Calculated properties

ZnCuRuLa₂ (P2₁/m, No. 11) was studied in r²SCAN, where its La 5d orbital occupancy per atom equals 2.3, its occupied La 5d band centre relative to EF equals -2.00 eV, its La 4f orbital occupancy per atom equals 0.2, its occupied La 4f band centre relative to EF equals -1.62 eV, its Ru 4d orbital occupancy per atom equals 7.4 and its occupied Ru 4d band centre relative to EF equals -2.01 eV.
Within r²SCAN, Rh₂NiNb (P4/mmm, No. 123) is found to have a Nb 4d orbital occupancy per atom of 4.1, an occupied Nb 4d band centre relative to EF of -3.48 eV, a Ni 3d orbital occupancy per atom of 8.7, an occupied Ni 3d band centre relative to EF of -2.08 eV, a Rh 4d orbital occupancy per atom of 8.3 and an occupied Rh 4d band centre relative to EF of -3.17 eV.
Within r²SCAN, Ce5Al (P6/mmm) is found to have a Ce 5d orbital occupancy per atom of 2.5, an occupied Ce 5d band centre relative to EF of -1.36 eV, a Ce 4f orbital occupancy per atom of 1.1, an occupied Ce 4f band centre relative to EF of -0.44 eV, an Al 3p orbital occupancy per atom of 1.8 and an occupied Al 3p band centre relative to EF of -1.64 eV.
Al₂Pd₅Sc (I4/mmm, No. 139) was studied in r²SCAN, where its Sc 3d orbital occupancy per atom equals 1.7, its occupied Sc 3d band centre relative to EF equals -2.60 eV, its Pd 4d orbital occupancy per atom equals 9.3, its occupied Pd 4d band centre relative to EF equals -3.51 eV, its Al 3p orbital occupancy per atom equals 2.2 and its occupied Al 3p band centre relative to EF equals -4.27 eV.